DFT results

| crystal | symmetry | method | high-frequency dielectric constant | min. optical phonon freq. (Γ point) [cm⁻¹] | highest phonon frequency at Γ with the non-analytical term correction [cm⁻¹] |
|---|---|---|---|---|---|
| AlKO16Ti7 | Pm | B3LYP | 3.37 | 61 | 880 |